Simulation summary

negatively charged NV center in cubic SiC strained by (+2%, +2%, +2%) with ¹³C and ²⁹Si abundances of 2.7% and 2%
functional: r2SCAN hyperfine tensors
nuclear memories per centre: 0.666

NV⁻ center in diamond with one Si atom at a side site under (+0.8, +0.8, 0)% strain and with isotopic abundances of 0.7% ¹³C and 4.7% ²⁹Si
functional: our DFT code (PBE, 216 sites) and PyCCE
nuclear memories per centre: 0.272
Ramsey time T2*: 2.60 µs
Hahn-echo time T2: 1.41 ms

ClV⁺ center in 3C-SiC with 0.8% ¹³C and 0.5% ²⁹Si under (0, 0, +1)% strain
functional: VASP (PBE) and PyCCE
nuclear memories per centre: 0.136
Ramsey time T2*: 6.48 µs